r²SCAN+rVV10 gives Mg3ZnSn2O8 (P-3m1) (remark: doubtful) a hole conductivity effective mass (directional harmonic mean) of 1.620 m₀.
vdW-DF-C09 predicts that Ca2LaTaO6 (R-3) has a hole conductivity effective mass (directional harmonic mean) of 2.992 m₀.
DFT-LDA predicts that K2AlTlTe4 (I-42m) has a hole conductivity effective mass (directional harmonic mean) of 0.593 m₀, a Hill shear modulus of 13.78 GPa, a VRH Young's modulus of 34.70 GPa, a frequency of the highest optical mode at Γ in the computed cell of 290.3 cm^-1, an enthalpy of mixing ΔH_mix from the I4/mcm end members KTlTe2 and KAlTe2 of 7.066 meV per atom and a VRH Poisson's ratio of 0.259.
HSE06 hybrid DFT predicts that KNaLiVSe4 (I-4) has a hole conductivity effective mass (directional harmonic mean) of 0.943 m₀.
MS-PBEl gives AlPS3Se (P1) (remark: doubtful) a hole conductivity effective mass (directional harmonic mean) of 1.347 m₀.
optB88-vdW gives GaAl5Sb5As (Cm) a hole conductivity effective mass (directional harmonic mean) of 0.156 m₀.
DFT-LDA gives AlSc3O6 (R3) (remark: doubtful) a hole conductivity effective mass (directional harmonic mean) of 1.389 m₀.
TPSS gives MgAs2O6 (P-31m) (remark: doubtful) a hole conductivity effective mass (directional harmonic mean) of 3.299 m₀.
DFT-LDA gives TiPdPb (F-43m) a hole conductivity effective mass (directional harmonic mean) of 0.837 m₀, a Hill shear modulus of 43.93 GPa, a VRH Young's modulus of 118.6 GPa, an elastic tensor component C11 of 179.5 GPa and an elastic tensor component C12 of 108.3 GPa.
DFT (PBEsol) predicts that K4Na3LiS2Se2 (Fmm2) (remark: doubtful) has a hole conductivity effective mass (directional harmonic mean) of 1.339 m₀.
AM05 predicts that CsAcSSe (R3m) (remark: doubtful) has a hole conductivity effective mass (directional harmonic mean) of 0.903 m₀.
mBEEF predicts that Ga3AlPSb3 (Cm) has a hole conductivity effective mass (directional harmonic mean) of 0.112 m₀.
HLE17 predicts that ScGe2SbSe5 (Cm) has a hole conductivity effective mass (directional harmonic mean) of 0.271 m₀.
r2SCAN meta-GGA predicts that KGaO2 (I-42d) has a hole conductivity effective mass (directional harmonic mean) of 2.117 m₀.
r2SCAN meta-GGA gives ScYN2 (Pmm2) a hole conductivity effective mass (directional harmonic mean) of 0.370 m₀.
HISS gives Zn3MoN4 (I-42m) (remark: doubtful) a hole conductivity effective mass (directional harmonic mean) of 0.800 m₀.